DFT results

tetragonal NiCo3 (space group No. 129)
functional: PBEsol
enthalpy of formation: 0.01 eV/atom

C6Br6 (space group P21/c), +1.5% biaxial strain in the (100) plane
functional: rVV10
mh* (harmonic average over directions): 1.847 mₑ

Ba2GaO3Br (space group P4/nmm), at 9 GPa
functional: ωB97X
calculated direct band gap: 8.655 eV

Ni3Mn3Ga2 (space group Pmmm), on the lattice of Ni3Zn3Ga2
functional: MACE-MPA-0 (machine-learned potential)
Hill shear modulus: 48.99 GPa
Young's modulus (Voigt–Reuss–Hill average): 128.6 GPa
Poisson's ratio (Voigt–Reuss–Hill average): 0.313
aggregate compressional wave velocity VP: 4.813 km s⁻¹
transverse wave speed cT in a polycrystalline solid: 2.513 km s⁻¹
elastic-constant Debye temperature TD: 357.3 K

TiSn2Pt2Te10 (space group P3m1)
functional: r²SCAN+rVV10
crystallographic density Dx: 7.561 g cm⁻³
mean NN distance: 2.817 Å
a-axis length: 4.048 Å
lattice parameter c: 30.20 Å
average of the 3 shortest interatomic distances from the Te site: 2.820 Å

tetragonal Au8In (space group No. 139)
functional: MS-B86bl
remark: doubtful: it includes the strain energy of another functional's geometry
enthalpy of formation: -0.06 eV/atom

orthorhombic La3Cu (space group No. 62)
functional: PBEsol
enthalpy of formation: -0.04 eV/atom

tetragonal HfAg3 (space group No. 129)
functional: MS-B86bl
calculated bandgap: 0.00 eV